Computed values

HISS predicts that the point defect Tc_Al in AlN (overall spin moment 0 μB when the defect charge is 0, 1 μB when it is -1, metastable arrangement when it is -1) (remark: such values missed their lab check) has an emission FWHM at 0 K for electron capture in charge state 0 of 0.58 eV and a PL FWHM (0 K, hole capture, initial charge -1) of 0.60 eV.
r2SCAN+rVV10//rev-vdW-DF2 gives the reaction CO* → C* + O* on Si-terminated Mo3Si(110) precovered with 3.0 CO per nm² (1.35 nm² cell) (remark: the same calculation in rev-vdW-DF2 missed its lab check on clean surfaces' barriers; any barrier to entering the layer is left out) a transition-state level on the energy profile, with the gas-phase reactant as zero of 0.22 eV.
RPBE on rescaled r2SCAN geometries gives a freestanding 1.17 nm (101̄0) film of trigonal Pt₂Al₃ in P3̄m1, #164 (thickness 10 atomic layers, two Al-terminated surfaces, T = 300 K, I ∥ [0001]) (remark: not checked against measurements) a conductance per unit width in the ballistic limit (Fermi energy shifted by -0.2 eV) of 3.34 G₀/nm, a conductance per unit width in the ballistic limit (Fermi energy shifted by -0.1 eV) of 3.30 G₀/nm, a conductance per unit width in the ballistic limit (Fermi energy shifted by +0.1 eV) of 3.56 G₀/nm and a conductance per unit width in the ballistic limit (Fermi energy shifted by +0.2 eV) of 4.12 G₀/nm.
transition-state theory with Eckart tunneling on PBE0-D3(BJ)//ωB97X-D3(BJ) predicts that the gas-phase reaction MoCl₄ + HBr → MoBrCl₃ + HCl (remark: the same calculation in ωB97M-V missed its lab check on rates) has a log10 k at 100 °C (high-pressure limit, k in cm³ molecule⁻¹ s⁻¹) of -19.7, a log10 k at 200 °C (high-pressure limit, k in cm³ molecule⁻¹ s⁻¹) of -18.2, a log10 k at 300 °C (high-pressure limit, k in cm³ molecule⁻¹ s⁻¹) of -17.1 and a log10 k at 400 °C (high-pressure limit, k in cm³ molecule⁻¹ s⁻¹) of -16.4.
optB88-vdW//rev-vdW-DF2 predicts that the reaction Co(Me-amd)2* → Co(CH3NC(CH2)NCH3)(Me-amd)* + H* on Si-terminated CoSi2(111) precovered with 8.1 Cl per nm² (1.49 nm² cell, Me-amd: N,N'-dimethylacetamidinate) (remark: the same calculation in rev-vdW-DF2 missed its lab check on clean surfaces' barriers; the surface itself rearranges) has a transition-state level on the energy profile, with the gas-phase reactant as zero of 0.43 eV.
r²SCAN predicts that an O atom (bonded to 3 In and 1 Zn; 3.25 Å from the defect) at an O vacancy (charge 0; the missing O was bonded to 3 In and 1 Zn; nearest metals Zn at 1.5 Å, In at 2.1 Å, In at 2.1 Å, In at 2.6 Å and In at 3.5 Å) in amorphous 2:1:1 indium-gallium-zinc oxide (remark: not checked against measurements; a learned potential made the glass; it may ionize in a larger cell; with the core hole its sign may differ) has an initial-state O 1s core-level binding energy shift relative to the O average in the defect-free film of -0.15 eV and an initial-state O 1s core-level binding energy shift relative to the same atom in the defect-free structure of -0.03 eV.
HSE06 (partly with r2SCAN force constants) + T-matrix and Boltzmann transport gives the point defect Crᵢ in Ge (defect conc. 1E20/cm3, q = +1, 5 unpaired e⁻, excl. free-carrier scattering) (remark: the same calculation in r2SCAN missed its lab check on dopants that give free carriers; leaves out scattering by the defect's spin or reorientation) a κL reduction at 300 K of 31 % and a Δ(1/κ) at 300 K of 6.7 m K/kW.
ωB97X-D3(BJ) predicts that the gas-phase reaction Ta(CH₃O)₂F₃ + CH₃OH → Ta(CH₃O)₃F₂ + HF has a length of the newly formed Ta–O bond in the first product of 1.88 Å, a Mayer bond index for the Ta-O bond formed in the first product of 1.13, a Hirshfeld atomic charge of tantalum in product 1 of 0.90 e, a newly formed H–F bond distance in product 2 of 0.93 Å and a Mayer's bond order for the new hydrogen-fluorine bond in the second-listed product of 0.97.